{"formula": "NaNiO2", "sg": "Pna2_1, #33", "xc": "HSE", "calculated band-gap energy [eV]": 3.37}